Calculated properties

1. tetragonal AgHg2AsCl2 [I-42d, No. 122]: r2SCAN+D4 electron DOS mass 0.20 m₀, minimum energy separation to the next conduction band for states near the CBM 2.48 eV, m*e along the lightest axis 0.19 m₀, heaviest principal electron mass 0.24 m₀, vertical energy gap from the conduction band edge to the next band up 2.61 eV, m*_DOS,h 1.40 m₀
2. trigonal KLiHgS2 [P3m1, No. 156]: DFT (r2SCAN) electron DOS mass 0.19 m₀, m*e along the lightest axis 0.16 m₀, heaviest principal electron mass 0.31 m₀, vertical energy gap from the conduction band edge to the next band up 3.54 eV, m*_DOS,h 2.13 m₀, hole effective mass in the lightest direction 0.90 m₀
3. rhombohedral rubidium germanium tribromide (RbGeBr3) [R3m, No. 160]: r2SCAN+rVV10 electron DOS mass 0.30 m₀, m*e along the lightest axis 0.22 m₀, heaviest principal electron mass 0.35 m₀, vertical energy gap from the conduction band edge to the next band up 0.11 eV, m*_DOS,h 0.10 m₀, hole effective mass in the lightest direction 0.10 m₀
4. trigonal Li2MnN2 [P-3m1, No. 164]: DFT (r2SCAN) electron DOS mass 3.90 m₀, m*e along the lightest axis 0.83 m₀, heaviest principal electron mass 12.63 m₀, vertical energy gap from the conduction band edge to the next band up 1.17 eV, m*_DOS,h 9.82 m₀, hole effective mass in the lightest direction 3.08 m₀
5. tetragonal HgZn2Se2Br2 [P-4m2, No. 115]: r2SCAN+rVV10 electron DOS mass 0.19 m₀, m*e along the lightest axis 0.18 m₀, heaviest principal electron mass 0.22 m₀, vertical energy gap from the conduction band edge to the next band up 2.30 eV, m*_DOS,h 2.83 m₀, hole effective mass in the lightest direction 0.65 m₀
6. Tl2NiMnO6 [R-3]: r2SCAN+U electron DOS mass 0.22 m₀, minimum energy separation to the next conduction band for states near the CBM 1.31 eV, m*e along the lightest axis 0.33 m₀, heaviest principal electron mass 0.38 m₀, vertical energy gap from the conduction band edge to the next band up 1.40 eV, m*_DOS,h 2.59 m₀
7. AgZn2GaTe4 [I-4]: r2SCAN+rVV10 electron DOS mass 0.10 m₀, m*e along the lightest axis 0.11 m₀, heaviest principal electron mass 0.12 m₀, vertical energy gap from the conduction band edge to the next band up 1.41 eV, m*_DOS,h 1.08 m₀, hole effective mass in the lightest direction 0.45 m₀
8. rhombohedral Rb2Ca(TeO3)2 [R-3m, No. 166]: DFT (r2SCAN) electron DOS mass 7.00 m₀, m*e along the lightest axis 1.45 m₀, heaviest principal electron mass 13.23 m₀, vertical energy gap from the conduction band edge to the next band up 1.06 eV, m*_DOS,h 11.62 m₀, hole effective mass in the lightest direction 3.63 m₀
9. Li2MnBr4 [Cmmm]: r2SCAN+U electron DOS mass 3.84 m₀, minimum energy separation to the next conduction band for states near the CBM 0.46 eV, m*e along the lightest axis 0.72 m₀, vertical energy gap from the conduction band edge to the next band up 0.59 eV, m*_DOS,h 5.82 m₀, minimum splitting between the top two valence bands near the VBM 0.03 eV
10. triclinic HgVO3 [P-1, No. 2]: r2SCAN+rVV10 electron DOS mass 3.00 m₀, m*e along the lightest axis 0.84 m₀, heaviest principal electron mass 9.55 m₀, vertical energy gap from the conduction band edge to the next band up 0.56 eV, m*_DOS,h 2.99 m₀, hole effective mass in the lightest direction 0.44 m₀
11. LuSeCl [Pmmn]: r2SCAN+rVV10 electron DOS mass 2.14 m₀, m*e along the lightest axis 0.84 m₀, heaviest principal electron mass 1.41 m₀, vertical energy gap from the conduction band edge to the next band up 0.06 eV, m*_DOS,h 1.40 m₀, hole effective mass in the lightest direction 0.32 m₀
12. orthorhombic zinc orthogermanate (Zn2GeO4) [Pbam, No. 55]: DFT (r2SCAN) electron DOS mass 0.235 m₀, m*e along the lightest axis 0.238 m₀, heaviest principal electron mass 0.245 m₀, vertical energy gap from the conduction band edge to the next band up 2.58 eV, m*_DOS,h 4.736 m₀, hole effective mass in the lightest direction 1.259 m₀
13. orthorhombic HfZrN2I2 [Pmm2, No. 25]: r2SCAN+D4 electron DOS mass 1.23 m₀, minimum energy separation to the next conduction band for states near the CBM 1.65 eV, m*e along the lightest axis 0.30 m₀, vertical energy gap from the conduction band edge to the next band up 1.78 eV, m*_DOS,h 0.74 m₀, minimum splitting between the top two valence bands near the VBM 0.17 eV
14. MgZnSi2O6 orthopyroxene: DFT (r2SCAN) electron DOS mass 0.47 m₀, m*e along the lightest axis 0.44 m₀, heaviest principal electron mass 0.50 m₀, vertical energy gap from the conduction band edge to the next band up 0.77 eV, m*_DOS,h 6.92 m₀, hole effective mass in the lightest direction 5.93 m₀
15. rhombohedral Sn2SI2 [R-3m, No. 166]: DFT (r2SCAN) electron DOS mass 0.29 m₀, m*e along the lightest axis 0.27 m₀, heaviest principal electron mass 0.44 m₀, vertical energy gap from the conduction band edge to the next band up 0.79 eV, m*_DOS,h 0.24 m₀, hole effective mass in the lightest direction 0.22 m₀
16. Na2Pb2O3 [I213]: DFT (r2SCAN) electron DOS mass 1.42 m₀, m*e along the lightest axis 0.39 m₀, heaviest principal electron mass 0.39 m₀, vertical energy gap from the conduction band edge to the next band up 1.00 eV, m*_DOS,h 0.22 m₀, hole effective mass in the lightest direction 0.23 m₀
17. trigonal GeAsTe4I3 [P3m1, No. 156]: r2SCAN+D4 electron DOS mass 0.44 m₀, minimum energy separation to the next conduction band for states near the CBM 0.25 eV, m*e along the lightest axis 0.26 m₀, heaviest principal electron mass 4.85 m₀, vertical energy gap from the conduction band edge to the next band up 0.40 eV, m*_DOS,h 5.60 m₀
18. MgMnI4 [R-3m]: r2SCAN+rVV10 electron DOS mass 4.33 m₀, m*e along the lightest axis 0.96 m₀, vertical energy gap from the conduction band edge to the next band up 0.31 eV, m*_DOS,h 2.73 m₀, hole effective mass in the lightest direction 0.92 m₀, splitting between the top two valence bands at the VBM 0.46 eV
19. anatase-type tin(IV) oxide: DFT (r2SCAN) electron DOS mass 0.25 m₀, m*e along the lightest axis 0.24 m₀, heaviest principal electron mass 0.26 m₀, vertical energy gap from the conduction band edge to the next band up 4.04 eV, m*_DOS,h 11.74 m₀, hole effective mass in the lightest direction 3.10 m₀ [experimental value: SnO2 (P42/mnm): electron mass 0.3 m_e (density-of-states)]
20. tetragonal Tl4SeCl2 [I-42d, No. 122]: r2SCAN+rVV10 electron DOS mass 0.81 m₀, m*e along the lightest axis 0.31 m₀, heaviest principal electron mass 0.36 m₀, vertical energy gap from the conduction band edge to the next band up 0.81 eV, m*_DOS,h 2.13 m₀, hole effective mass in the lightest direction 0.64 m₀
21. AgNO3·H2O [C2]: r2SCAN+D4 electron DOS mass 2.38 m₀, minimum energy separation to the next conduction band for states near the CBM 0.39 eV, m*e along the lightest axis 0.72 m₀, vertical energy gap from the conduction band edge to the next band up 0.43 eV, m*_DOS,h 10.53 m₀, minimum splitting between the top two valence bands near the VBM 0.02 eV
22. orthorhombic Sr3PbS4 [Pmmm, No. 47]: DFT (r2SCAN) electron DOS mass 1.567 m₀, m*e along the lightest axis 0.096 m₀, heaviest principal electron mass 11.431 m₀, vertical energy gap from the conduction band edge to the next band up 0.68 eV, m*_DOS,h 0.609 m₀, hole effective mass in the lightest direction 0.216 m₀
23. NaLiPdS2 [Imm2]: DFT (r2SCAN) electron DOS mass 1.15 m₀, m*e along the lightest axis 0.27 m₀, heaviest principal electron mass 2.15 m₀, vertical energy gap from the conduction band edge to the next band up 3.04 eV, m*_DOS,h 1.47 m₀, hole effective mass in the lightest direction 0.72 m₀
24. orthorhombic KMn2SbSe [Cmcm, No. 63]: r2SCAN+rVV10 electron DOS mass 1.95 m₀, m*e along the lightest axis 1.14 m₀, heaviest principal electron mass 1.59 m₀, vertical energy gap from the conduction band edge to the next band up 0.23 eV, m*_DOS,h 3.02 m₀, hole effective mass in the lightest direction 1.01 m₀
25. orthorhombic vanadium(III) oxide bromide (VOBr) [Pmmn, No. 59]: r2SCAN+rVV10 electron DOS mass 7.20 m₀, m*e along the lightest axis 1.73 m₀, heaviest principal electron mass 41.76 m₀, vertical energy gap from the conduction band edge to the next band up 0.15 eV, m*_DOS,h 11.03 m₀, hole effective mass in the lightest direction 4.75 m₀
26. orthorhombic ZnBeBr4 [I222, No. 23]: r2SCAN+rVV10 electron DOS mass 0.44 m₀, m*e along the lightest axis 0.39 m₀, heaviest principal electron mass 0.53 m₀, vertical energy gap from the conduction band edge to the next band up 1.27 eV, m*_DOS,h 5.78 m₀, hole effective mass in the lightest direction 1.37 m₀
27. tetragonal HgScI5 [I-4, No. 82]: r2SCAN+rVV10 electron DOS mass 1.46 m₀, m*e along the lightest axis 1.12 m₀, heaviest principal electron mass 2.09 m₀, vertical energy gap from the conduction band edge to the next band up 0.66 eV, m*_DOS,h 2.96 m₀, hole effective mass in the lightest direction 1.09 m₀
28. cubic Li9Ag3Sb4 [P-43m, No. 215]: DFT (r2SCAN) electron DOS mass 1.39 m₀, m*e along the lightest axis 0.61 m₀, heaviest principal electron mass 0.61 m₀, vertical energy gap from the conduction band edge to the next band up 0.07 eV, m*_DOS,h 1.96 m₀, hole effective mass in the lightest direction 0.29 m₀
29. scheelite-type lutetium orthoarsenate: DFT (r2SCAN) electron DOS mass 0.43 m₀, m*e along the lightest axis 0.43 m₀, heaviest principal electron mass 0.48 m₀, vertical energy gap from the conduction band edge to the next band up 2.13 eV, m*_DOS,h 8.50 m₀, hole effective mass in the lightest direction 2.53 m₀
30. Sr2ZnWO6 [I4/m]: DFT (r2SCAN) electron DOS mass 3.92 m₀, m*e along the lightest axis 1.41 m₀, heaviest principal electron mass 2.65 m₀, vertical energy gap from the conduction band edge to the next band up 0.66 eV, m*_DOS,h 6.05 m₀, hole effective mass in the lightest direction 0.90 m₀
31. hexagonal YGaO3 [P63cm]: DFT (r2SCAN) electron DOS mass 0.41 m₀, m*e along the lightest axis 0.39 m₀, heaviest principal electron mass 0.46 m₀, vertical energy gap from the conduction band edge to the next band up 1.18 eV, m*_DOS,h 13.09 m₀, hole effective mass in the lightest direction 2.30 m₀
32. tetragonal LiMnSb [P4/nmm, No. 129]: r2SCAN+rVV10 electron DOS mass 3.46 m₀, m*e along the lightest axis 1.28 m₀, heaviest principal electron mass 2.17 m₀, vertical energy gap from the conduction band edge to the next band up 0.00 eV, m*_DOS,h 2.86 m₀, hole effective mass in the lightest direction 0.73 m₀